Calculated properties

Compound	Case	Functional	Remark	Change in adsorption energy from the clean surface (positive if weaker) [eV]
Mo(CH$_2$CHCH$_2$)$_4$ adsorbed on Mo(110) with an O precoverage of 11.4 nm⁻²	A = 1.75 nm²	RPBE//rev-vdW-DF2	the same calculation in rev-vdW-DF2 missed its lab check on clean surfaces; the layer has a lower arrangement that the search missed; it binds differently on the clean surface	0.87
Ru(acac)3 adsorbate on the (0001) face of Ru bearing an adlayer of 15.7 zinc atoms per square nanometer	1.59 nm² cell, acac: acetylacetonate	r2SCAN+rVV10//rev-vdW-DF2	the same calculation in rev-vdW-DF2 missed its lab check on clean surfaces; it binds differently on the clean surface	3.06